Computed values

At the r2SCAN level, Au2PtCa4 in R-3m, #166 shows a permittivity at 633 nm (ε1) of -8.2 and a permittivity at 633 nm (ε2) of 6.1.
According to r2SCAN, Sn2ZnNi4Y in R-3m, #166 has a permittivity at 633 nm (ε1) of -6.3 and a permittivity at 633 nm (ε2) of 13.
According to r2SCAN, Al2Zn3Pd2 in C2/m, #12 has a permittivity at 633 nm (ε1) of -5.9 and a permittivity at 633 nm (ε2) of 22.
At the r2SCAN level, Al3RuY2 in R-3m, #166 shows a permittivity at 633 nm (ε1) of -5.0 and a permittivity at 633 nm (ε2) of 16.
At the r2SCAN level, Ni2PtGe in P4/mmm shows a permittivity at 633 nm (ε1) of -9.7 and a permittivity at 633 nm (ε2) of 40.
At the r2SCAN level, ZnCu2Mg2 in Immm, #71 shows a permittivity at 633 nm (ε1) of -16 and a permittivity at 633 nm (ε2) of 9.6.
According to r2SCAN, SrPdAu11 in C2/m has a permittivity at 633 nm (ε1) of -7.9 and a permittivity at 633 nm (ε2) of 13.
At the r2SCAN level, Ga4MgBa2Ge3 in P-4m2, #115 shows a permittivity at 633 nm (ε1) of -0.41 and a permittivity at 633 nm (ε2) of 23.